Computed values

In on Ti's site in amorphous TiB2, mean over sites; r²SCAN (remark: not checked against measurements; a learned potential made the glass; some hops differ from the host atom's; sites were chosen for an easy hop of the host's atom); impurity–vacancy binding energy with a neighboring V_Ti (positive values mean attraction) 0.42 eV; ΔEa vs Ti self-diffusion, vacancy hop (barrier difference − binding) -1.38 eV
Ge on Ti's site in amorphous TiB2, mean over sites; r²SCAN (remark: not checked against measurements; a learned potential made the glass; some hops differ from the host atom's; sites were chosen for an easy hop of the host's atom); impurity–vacancy binding energy with a neighboring V_Ti (positive values mean attraction) 0.21 eV